DFT results

[PBEsol ΔSCF on r²SCAN geometries] monoclinic zirconium(IV) oxide, Cl_O–Hᵢ, charge +2, on the O site with 3 Zr at 2.05 to 2.16 Å, atom: Cl with 5 Zr at 2.44 to 3.29 Å and 9 O at 2.64 to 3.08 Å, part of the defect (remark: such values missed their lab check, which had only other elements): Cl 2p core-level shift with respect to Cl_O in the +1 charge state = 0.25 eV